First-principles data

| formula | space group | method | Ir-site bond length averaged over the 8 nearest neighbours [Å] |
|---|---|---|---|
| MoCo2IrSi5 | Cm | r²SCAN | 2.465 |